We ran HISS on the point defect P_As (site 1 of 3) in CuGe3As4 (Pmn21) (1/16 substitution) and found that its density of states within about 0.4 eV of the Fermi level is 0.119 states/eV per atom.
When the neutral point defect Cu_i in BaMnS2O8 (R-3) (supercell size: 36 atoms) is calculated with HSEsol, the computed widest gap near the Fermi level is 2.927 eV, the computed gap between filled and empty levels is 1.525 eV, the net spin moment of the cell is 14 μB and the largest spin moment on one atom is 4.451 μB.